DFT (r2SCAN) gives CaMg2Au4 (space group Immm) a spectral width of the hyperbolic regime of 0.00 eV and an interband ε<sub>2</sub> averaged over 800–2500 nm of 43. r2SCAN+U predicts that MnCaF<sub>5</sub> (space group P2<sub>1</sub>/c) has a VB1–VB2 splitting in the spin channel of the VBM of 0.00 eV. DFT (r2SCAN) gives Si<sub>2</sub>BAs (space group I-42d) a ΔE<sub>f</sub> of -0.1 eV per atom. DFT (r2SCAN) predicts that SrPdAl (space group Pnma) has a Pd 4d PDOS per atom integrated over occupied states of 9.5, a band center ε_4d − E<sub>F</sub> of occupied Pd states of -3.29 eV, an Al 3p PDOS per atom integrated over occupied states of 2.4 and a band center ε_3p − E<sub>F</sub> of occupied Al states of -2.29 eV. DFT (r2SCAN) gives CsCl-type ZnGd a C<sub>abs</sub>/V of a small sphere in water (400–700 nm) of 19 μm²/μm³ and a C<sub>abs</sub>/V of a small sphere in water (700–1350 nm) of 6.2 μm²/μm³. DFT (r2SCAN) predicts that Ni<sub>12</sub>TaTi<sub>3</sub> (space group P4/mmm) has an interband ε<sub>2</sub> averaged over 800–2500 nm of 22. DFT (r2SCAN) predicts that Ga<sub>9</sub>Pd<sub>2</sub>Yb<sub>3</sub> (space group Immm) has a distance between nearest gallium atoms of 2.54 angstrom, a closest Pd–Ga contact distance of 2.62 angstrom and a closest Yb–Ga contact distance of 3.04 angstrom. DFT (r2SCAN) gives Ag<sub>4</sub>PdLa (space group F-43m) (remark: metallic, and in good metals electrons carry most of the heat) a K/μ of 3.45, a longitudinal speed of sound of 3.71 km/s, a transverse elastic wave velocity v<sub>t</sub> of 1.70 km/s, an average acoustic velocity of 1.91 km/s, a Debye temperature of 210 K and a minimal lattice thermal conductivity (k<sub>min</sub>) of 0.54 W/mK.